Computed values

- Ag3AuBi2In2Sn2 (P3m1): r2SCAN enthalpy of formation 0.1 eV/atom
- CdCu2GeS3Te (Cm): r2SCAN me* 0.11 mₑ
- Fe4NiPt (Pmmm), (110) facet, 8.3 Å film: r2SCAN DOS near EF (about ±0.2 eV) 0.778 states/eV per atom, spin polarisation near the Fermi level -63.20 %, largest local magnetic moment (spin contribution) 3.248 μB
- AlNb3V8 (P3m1), neutral aluminum-on-niobium antisite (Al_Nb) (next to 1 Al, 3 Nb and 12 V), 36-atom cell: r2SCAN DOS near EF (about ±0.4 eV) 1.133 states/eV per atom
- Au2HfPd (Pmmn), (001) facet, 20.0 Å film: HSE06 calculated Eg 0.0 eV
- Ir3La2Ru (P63/mmc), indium incorporated on the iridium sublattice (InIr), 16.7% In: r2SCAN-L DOS near EF (about ±0.4 eV) 0.790 states/eV per atom
- In3PAsSb (Pm), neutral P-on-As antisite (site 2 of 2), 24-atom cell: HSE06 calculated occupied-unoccupied gap 0.143 eV
- NbS3Se3Sn2 (Cm): HSE06+D3(BJ) DOS near EF (about ±0.4 eV) 0.167 states/eV per atom, energy relative to the composition-weighted average of NbSn2S6 and NbSn2Se6 in their C2/m forms -3.979 meV atom⁻¹
- GaSi3W2 (P4mm), neutral silicon vacancy (VSi) (next to 4 Ga, 1 Si and 5 W), 24-atom cell, from the pure elements: PET-MAD-S 1.6 (machine-learned potential) formation energy E_f 2.8 eV
- MnSe (P63mc): PBEsol+DMFT (remark: not the ground state) largest screened d-shell local moment in the paramagnetic phase 4.827 μB, maximum instantaneous local moment of a d shell 4.845 μB
- SnHgS2 (R-3m): PBEsol bulk modulus K 25 GPa
- Fe5MnCoNi5 (Cm): PBEsol total magnetic moment per atom 1.6 μB/atom